Computed values

compound  symmetry  functional  result
Ba2CuZn  P63/mmc  r2SCAN  phonon-limited resistivity at 300 K along the most conductive direction (r2SCAN) 45.60 μΩ-cm; r2SCAN electrical resistivity anisotropy ratio (max/min) 1.19; ρ_ph(77 K) from Ziman's formula with r2SCAN 10.80 μΩ-cm; r2SCAN relative temperature coefficient of the electron-phonon resistivity, d(ln ρ)/dT, at 300 K 0.340 % per K; Drude momentum relaxation time at T = 300 K calculated with r²SCAN 8.4 fs; intraband plasma energy at the r2SCAN level 3.48 eV
HoNi5B2  #71  r2SCAN  phonon-limited resistivity at 300 K along the most conductive direction (r2SCAN) 11.27 μΩ-cm
ZrNb2C3  #71  r2SCAN  phonon-limited resistivity at 300 K along the most conductive direction (r2SCAN) 22.19 μΩ-cm
Ti3Si2  #127  r2SCAN  phonon-limited resistivity at 300 K along the most conductive direction (r2SCAN) 21.26 μΩ-cm
BiZr4Te3  Pmmn  r2SCAN  phonon-limited resistivity at 300 K along the most conductive direction (r2SCAN) 44.13 μΩ-cm
Nd2Co3Al9  #63  r2SCAN  phonon-limited resistivity at 300 K along the most conductive direction (r2SCAN) 37.51 μΩ-cm
LaAu2Al3  #12  r2SCAN  phonon-limited resistivity at 300 K along the most conductive direction (r2SCAN) 15.49 μΩ-cm
Sc5HfN5  C2/m  r2SCAN  phonon-limited resistivity at 300 K along the most conductive direction (r2SCAN) 18.36 μΩ-cm
Zr4Ga2S  C2/m  r2SCAN  phonon-limited resistivity at 300 K along the most conductive direction (r2SCAN) 41.77 μΩ-cm
Zr2PbN  #194  r2SCAN  phonon-limited resistivity at 300 K along the most conductive direction (r2SCAN) 16.64 μΩ-cm
vanadium aluminum carbide MAX phase  -  r2SCAN  phonon-limited resistivity at 300 K along the most conductive direction (r2SCAN) 13.79 μΩ-cm
MoPt2Si3  Pmc21  r2SCAN  phonon-limited resistivity at 300 K along the most conductive direction (r2SCAN) 16.25 μΩ-cm